Within DFT-PBEsol, Ca<sub>2</sub>Rh<sub>2</sub>Ag [No. 12] is found to have a mean density of states in a window of roughly ±0.4 eV centred on E<sub>F</sub> of 0.697 states/eV per atom.